At the HSE level, In on Si's site next to interstitial Si in diamond cubic Si (Fd-3m) (charge 0, spin 1/2, about Cs symmetry) (remark: probably depends on the cell's size) shows a net spin on all the In atoms of 0.03 electrons and a net spin on all the Si atoms of 0.97 electrons.

According to r²SCAN+rVV10, one Ar atom in hydrogenated amorphous carbon (a-C:H) with 36% H (modelled as C96H54) (at one cell's lowest site, centred 2.8 Å from the nearest atom of the undisturbed glass, closest contact Ar to H 2.80 Å, at rest) (remark: the glass is a bond-switching model) has a harmonic wavenumber of the guest with the glass held still (highest mode) of 70 cm-1, a harmonic wavenumber of the guest with the glass held still (2nd highest mode) of 50 cm-1 and a harmonic wavenumber of the guest with the glass held still (3rd highest mode) of 40 cm-1.

At the r²SCAN+rVV10 level, an N atom (in C4H12HfN2; bonded to 2 C and Hf; one of 2 alike) of the adsorbed product of the step N-H* + N-Hf(NMe2)3* → (N)2Hf(NMe2)2* + HNMe2 (earlier: Hf(NMe2)4 binds at N-H and loses NMe2 as HNMe2) on (0001) surface of β-Si₃N₄ with NH₂ and NH coverages of 6.0 and 6.0 nm⁻² (coverage 0.67 × 10¹⁴ cm⁻²) (remark: the product may have lower forms) shows a shortest bond length N-C of 1.44 Å, a longest bond length N-C of 1.45 Å, a bond length N-Hf of 2.04 Å and a height above the adsorbate-free surface's top heavy atom of 2.3 Å.

At the HSE level, boron incorporated on the silicon sublattice next to nitrogen incorporated on the oxygen sublattice (B_{Si}–N_{O}) in alpha-quartz silica (P3₂21) (charge 0, spin 1, about C1 symmetry, nucleus: Si with 3 O at 1.59 to 1.60 Å and 1 N at 1.78 Å, 1.78 Å from the atom with the most spin) (remark: the ground state is unsure; HSE06, which gave the structure, may spread the hole too far; the isotropic part lacks core polarization) shows a principal ²⁹Si hyperfine value (smallest in size) of 23.9 MHz, a principal ²⁹Si hyperfine value (middle in size) of 26.1 MHz and a principal ²⁹Si hyperfine value (largest in size) of 26.4 MHz.